SrCaSnPbO6 (I-4) / vdW-DF-cx (remark: doubtful: the cell and its end members may not have kept one structure) / ΔH_mix relative to SrCaSn2O6 (I-42m) and SrCaPb2O6 (I-42m) 4.773 meV per atom